Calculations on ScZrN2 (R-3m) with PBEsol with the coupling to phonons yield a Sommerfeld coefficient γ of 3.32 mJ/(mol K²). Calculations on L10 PtZn with PBEsol with the coupling to phonons yield a Sommerfeld coefficient γ of 1.18 mJ/(mol K²). Calculations on LaCuAl4Si2 (P4/mmm) with PBEsol with the coupling to phonons yield a Sommerfeld coefficient γ of 12.70 mJ/(mol K²). Calculations on B2 ZrRu with PBEsol with the coupling to phonons yield a Sommerfeld coefficient γ of 1.50 mJ/(mol K²). With PBEsol with the coupling to phonons, we obtain for C15 Laves phase BaPd2 (Fd-3m) a Sommerfeld coefficient γ of 1.57 mJ/(mol K²). Calculations on ScRh3H2 (R3m) with PBEsol with the coupling to phonons yield a Sommerfeld coefficient γ of 9.12 mJ/(mol K²). Calculations on AcPtSn (P-62m) with PBEsol with the coupling to phonons yield a Sommerfeld coefficient γ of 2.40 mJ/(mol K²). With PBEsol with the coupling to phonons, we obtain for Li3Cu2Al (P-3m1) a Sommerfeld coefficient γ of 7.47 mJ/(mol K²). With PBEsol with the coupling to phonons, we obtain for CaSn (Cmcm) a Sommerfeld coefficient γ of 3.81 mJ/(mol K²).